First-principles data

Within DFT-r2SCAN, NbFeSn (F-43m) is found to have an average net Bader charge per Nb atom of 0.97 e, an average net Bader charge per Fe atom of -0.68 e and an average net Bader charge per Sn atom of -0.29 e.

Within DFT-r2SCAN, rhombohedral La3Ni7Ga2 (R-3m) is found to have an average net Bader charge per La atom of 1.25 e, an average net Bader charge per Ni atom of -0.53 e and an average net Bader charge per Ga atom of -0.02 e.

Within r²SCAN+rVV10, C16H12BF4FeNO2 (P-1) is found to have an average net Bader charge per N atom of -1.30 e, an average net Bader charge per H atom of 0.11 e, an average net Bader charge per Fe atom of 0.99 e, an average net Bader charge per B atom of 2.52 e, an average net Bader charge per C atom of 0.14 e and an average net Bader charge per O atom of -1.19 e.

orthorhombic antimony trifluoride (Pnma) was studied in r²SCAN+rVV10, where its average net Bader charge per Sb atom equals 2.27 e and its average net Bader charge per F atom equals -0.76 e.

Y4Mg3Ni (P4/mmm) was studied in DFT-r2SCAN, where its average net Bader charge per Y atom equals 1.10 e, its average net Bader charge per Mg atom equals -0.77 e and its average net Bader charge per Ni atom equals -2.09 e.

monoclinic Rb2Cu2AuBr6 (C2/m) was studied in r²SCAN+rVV10, where its average net Bader charge per Rb atom equals 0.86 e, its average net Bader charge per Cu atom equals 0.52 e, its average net Bader charge per Au atom equals 0.38 e and its average net Bader charge per Br atom equals -0.53 e.

Within r²SCAN+rVV10, triclinic C17H16Cl2FePdS2 (P-1) is found to have an average net Bader charge per Fe atom of 0.84 e, an average net Bader charge per Pd atom of 0.53 e, an average net Bader charge per C atom of -0.13 e, an average net Bader charge per H atom of 0.09 e, an average net Bader charge per S atom of 0.20 e and an average net Bader charge per Cl atom of -0.56 e.

tetragonal CaPd7Te2 (I4/mmm) was studied in DFT-r2SCAN, where its average net Bader charge per Ca atom equals 1.35 e, its average net Bader charge per Pd atom equals -0.28 e and its average net Bader charge per Te atom equals 0.30 e.